Calculated properties

With CCSD(T)//PBE0-D3(BJ), we obtain for the gas-phase reaction CH3CCCCH → CH2CCCCH + H an enthalpy change for the reaction at 298 K of 372.1 kJ mol⁻¹.

With r2SCAN-D4//ωB97X-D3(BJ), we obtain for the gas-phase reaction Hf(CH3)2Cp2 + HOSiH2OSiH2OH → Hf(OSiH2OSiH2OH)(CH3)Cp2 + CH4 (second reactant: a molecular model of a pair of neighbouring silanols; surface modeled: silica) (remark: not checked against measurements) a molar reaction enthalpy Δ_rH at T = 298 K of -209.1 kJ mol⁻¹.

Calculations on the gas-phase reaction Sc(MeCp)3 + HF → Sc(MeCp)2F + MeCpH with PBE0-D3(BJ) (remark: not checked against measurements) yield a ΔH(298 K) of reaction of -103.2 kJ mol⁻¹ and an entropy change of the reaction at 298 K and 1 bar of 59 J/(mol K).

Calculations on the reaction Ir(CH2CHCH2)(CO)3(g) + SiH4(g) → Ir(SiH3)(CO)3(g) + CH3CHCH2(g) with r2SCAN-D4//ωB97X-D3(BJ) (remark: not checked against measurements) yield a molar reaction enthalpy Δ_rH at T = 298 K of -20.4 kJ mol⁻¹.

Calculations on the gas-phase reaction Ge(OiPr)4 + H2S → Ge(OiPr)3(SH) + iPrOH with ωB97M-V//PBE0-D3(BJ) (remark: not checked against measurements) yield a ΔH(298 K) of reaction of 2.1 kJ mol⁻¹, a Δ_rG (298 K, 1 bar) of -12 kJ mol⁻¹, a Δ_rG (500 K, 1 bar) of -23 kJ mol⁻¹ and a Δ_rG (700 K, 1 bar) of -35 kJ mol⁻¹.

With optB88-vdW//PBE0-D3(BJ), we obtain for the gas-phase reaction Al(CH3CH(CH2)CH3)2Cp → Al(CH3CH(CH2)CH3)(CH3)Cp + CH3CHCH2 (remark: not checked against measurements) an enthalpy change for the reaction at 298 K of 74.8 kJ mol⁻¹.

Calculations on the gas-phase ligand exchange Cu(Me-amd) + SiH2Cl2 → CuCl + SiH2ClN(C(CH3)(NCH3))(CH3) (Me-amd: N,N'-dimethylacetamidinate) with r2SCAN-D4//ωB97X-D3(BJ) (remark: not checked against measurements) yield a molar reaction enthalpy Δ_rH at T = 298 K of -51.7 kJ mol⁻¹.

With r2SCAN-D4//ωB97X-D3(BJ), we obtain for the formation of MoOCl2 and SiH3Cl from MoOCl3 and SiH3 via gas-phase abstraction (remark: the same calculation in ωB97M-V missed its lab check on transition metals' reaction enthalpies) a molar reaction enthalpy Δ_rH at T = 298 K of -97.8 kJ mol⁻¹.